DFT results

cubic NiInSb in F-43m by HSE06 (remark: doubtful: it includes the strain energy of another functional's geometry) → heat of formation -0.24 eV/atom
ZrSnS2Se2 in C2/m by optB88-vdW → density of electronic states g(E) within roughly 0.4 eV on either side of the Fermi level 0.280 states/eV per atom
Au3Cu in Pm-3m by HSE06 → density of electronic states g(E) within roughly 0.4 eV on either side of the Fermi level 0.245 states/eV per atom
(010) monoclinic Zr2Hf4CN5 surface in C2/m, 4.8 Å film by PBEsol → density of electronic states g(E) within roughly 0.2 eV on either side of the Fermi level 0.548 states/eV per atom
monoclinic Cs4HClBr2 in P2/m, substitutional Te impurity at the Cl site, 1 in 4 by PBEsol → net spin magnetic moment per cell 1 μ_B, maximum local spin moment 0.490 μ_B
rhombohedral TcCsCl6 in R-3m, neutral Tc monovacancy, 32-atom cell, from the pure elements by rMS-RPBEl (remark: doubtful: it includes the strain energy of another functional's geometry) → formation energy E_f 8.36 eV
Ca3LaTi4O12 in Pm by r²SCAN → a 5.423 Å, cell parameter along the b axis 7.715 Å, c-axis length 5.480 Å
IrNi3Ge2 in Pmc21, Ga substituting for Ge (next to 4 Ir and 5 Ni), 1 in 8 by PBEsol → energy of substitution -0.11 eV
Cu2ZnCdGa2S6 in P1 by LDA (remark: doubtful: it includes the strain energy of another functional's geometry) → alloy formation enthalpy from the Cm parent compounds CuCdGaS3 and CuZnGaS3 -1.685 meV/atom
(100) tetragonal CuNi2Zr surface in I4/mmm, 7.6 Å film by r²SCAN+rVV10 → surface energy γ 2.43 J/m2
tetragonal Ir6RuV in P4/mmm by r²SCAN → density of electronic states g(E) within roughly 0.4 eV on either side of the Fermi level 0.870 states/eV per atom
TaW6 in R-3, (10-10) surface, 6.8 Å film by PBEsol → density of electronic states g(E) within roughly 0.2 eV on either side of the Fermi level 0.911 states/eV per atom
hexagonal lithium borocarbide (LiBC) in P63/mmc, (11-20)-oriented surface, 4.1 Å film by r²SCAN → surface energy γ 3.13 J/m2
monoclinic GaIn2PAs2 in Pm, substitutional Ge impurity at the As site (site 4 of 4), 1 in 8 by HSE06 → energy of substitution 1.57 eV
1T-SnSSe, nanosheet, 3 layers by r²SCAN+D3(BJ) → electron band mass 0.35 m_e
(010) monoclinic Au6PdMg2 surface in C2/m, 3.9 Å film by r²SCAN+SOC → electron work function 4.66 eV
quadruple perovskite Cu3Fe4YO12 in Im-3, neutral Fe monovacancy, 40-atom cell, from the pure elements by PBEsol (remark: doubtful) → formation energy E_f 3.50 eV
(10-10) rhombohedral CoAuS2 surface in R-3m, 9.6 Å film by r²SCAN → electron work function 5.38 eV
Au2Al in Cmc21 by HSE06 → density of electronic states g(E) within roughly 0.4 eV on either side of the Fermi level 0.141 states/eV per atom
(100) tetragonal AgLi2NaI4 surface in I-42m, 6.6 Å film by r²SCAN (remark: doubtful: it includes the strain energy of another functional's geometry) → surface energy γ 0.30 J/m2
InGa4P4Sb in Imm2, (100) surface, 4.0 Å film by HSE06 → EA 3.58 eV
monoclinic lutetium titanate (Lu2Ti2O7) in C2/m by r²SCAN → a 6.603 Å, cell parameter along the b axis 9.220 Å, c-axis length 5.218 Å
L12 Ir3Ti, substitutional vanadium impurity at the Ir site, 1 in 24 by vdW-DF2 → density of electronic states g(E) within roughly 0.4 eV on either side of the Fermi level 0.763 states/eV per atom
tetragonal Ti3Ge in I4/mmm, substitutional Ga impurity at the Ge site, 1 in 9 by PBEsol → energy of substitution 0.34 eV